Simulation summary

Q: What does r²SCAN give for MnPt8 [I4/mmm] (+6.75% shear strain between [100] and [001]) (remark: without LO-TO splitting)?
A: The highest Γ-point phonon frequency is 233 cm^-1.

Task: estimate the MACE-MPA-0 (machine-learned potential) result for InLaPt$_{4}$ [F$\bar{4}$3m, #216].
Answer: ΔE$_{f}$ -0.84 eV/atom